First-principles data

| Crystal | Symmetry | Case | Theory | Formation energy ΔEf of a 5 nm nanocrystal, based on slabs optimized with a machine-learning force field alone [eV/atom] |
|---|---|---|---|---|
| CsCl-type MgLi | - | face: (1 0 0) | r2SCAN+rVV10, with faces that PET-OMat relaxed and DFT didn't | 0.046 |
| GdCsO₂ | P6₃/mmc, No. 194 | - | r2SCAN, with faces that PET-OMat relaxed and DFT didn't | -2.756 |
| Pt2Ga3 | P-3m1 | - | r2SCAN, with faces that PET-OMat relaxed and DFT didn't | -0.537 |
| AcOSe | Cmce, No. 64 | - | r2SCAN, with faces that PET-OMat relaxed and DFT didn't | -2.730 |